Calculated properties

| Crystal | Space group | Case | Functional | Remark | Surface energy per unit area [J m⁻²] |
|---|---|---|---|---|---|
| (100)-oriented Nb6Mo5Os surface | #71 | - | r2SCAN meta-GGA | - | 2.83 |
| (-111)-oriented Ti7Mo(CO3)16 surface | #2 | - | r2SCAN meta-GGA | - | 0.52 |
| (102)-oriented FeB-type YNi surface | #62 | nonmagnetic calculation | r2SCAN meta-GGA | - | 1.25 |
| Cu2InAlSe2S2 | P1 | (010) surface | r2SCAN meta-GGA | - | 0.46 |
| (211)-oriented MgNi27Si26 surface | #221 | nonmagnetic calculation | r2SCAN meta-GGA | perhaps lowered by a distortion | 0.72 |
| (10-10)-oriented SrCuSb surface | #194 | - | r2SCAN meta-GGA | - | 0.73 |
| (110)-oriented ZnAl2GeN4 surface | #31 | - | r2SCAN meta-GGA | - | 2.03 |
| (311)-oriented Al5Se8 surface | #216 | - | r2SCAN meta-GGA | - | 0.22 |
| (111)-oriented perovskite calcium metaplumbate surface | - | - | r2SCAN meta-GGA | - | 1.15 |
| (001)-oriented Ta2Cu surface | #140 | - | r2SCAN meta-GGA | - | 2.73 |
| (1-10)-oriented SbPO2F6 surface | #2 | - | r²SCAN+rVV10 | - | 0.16 |
| (114)-oriented Y3Sn4 surface | #63 | - | r2SCAN meta-GGA | - | 0.86 |
| (102)-oriented YGeTe3 surface | #11 | - | r2SCAN meta-GGA | perhaps lowered by a distortion | 0.13 |
| (11-22)-oriented CaAl5 surface | #191 | - | r²SCAN+rVV10 | - | 0.99 |
| (111)-oriented BiGa2Se4 surface | #126 | - | r2SCAN meta-GGA | - | 0.33 |
| (102)-oriented Ag3SnTe3 surface | #14 | - | r²SCAN+rVV10 | perhaps lowered by a distortion | 0.33 |
| (11-20)-oriented YAgS2 surface | #160 | - | r2SCAN meta-GGA | - | 0.59 |
| (401)-oriented Sb3Te2S2 surface | #12 | - | r²SCAN+rVV10 | - | 0.27 |
| (201)-oriented Zr3Ga2 surface | #127 | - | r2SCAN meta-GGA | - | 1.77 |
| (101)-oriented Bi3AsTe3 surface | #11 | - | r²SCAN+rVV10 | - | 0.25 |
| (21-30)-oriented InAlO3 surface | #194 | - | r²SCAN+rVV10 | - | 1.65 |
| (110)-oriented ordered In0.5Al0.5N surface | #33 | - | r2SCAN meta-GGA | - | 1.89 |
| Nb48InSi15 | P1 | (1-10) surface | r2SCAN meta-GGA | - | 2.12 |
| (210)-oriented spinel nickel germanate surface | - | - | r²SCAN+U+rVV10 | - | 2.07 |
| CdZrF6 | R-3 | (0001) surface | r²SCAN+rVV10 | may be polar | 2.36 |
| (001)-oriented Hf3MoZn2 surface | #65 | - | r2SCAN meta-GGA | - | 1.80 |
| Cu2CdSiTe3S | Cm | (001) surface | r²SCAN+rVV10 | may be polar | 0.80 |
| (111)-oriented CrNiRh2 surface | #123 | nonmagnetic calculation | r2SCAN meta-GGA | - | 2.22 |
| (10-10)-oriented CaAlGe2 surface | #164 | - | r2SCAN meta-GGA | - | 0.80 |
| (110)-oriented NaSrYWO6 surface | #4 | - | r2SCAN meta-GGA | - | 1.10 |
| (111)-oriented Y3ScO6 surface | #206 | - | r2SCAN meta-GGA | - | 1.05 |
| (311)-oriented HgRh2S4 surface | #227 | - | r2SCAN meta-GGA | may be polar | 0.93 |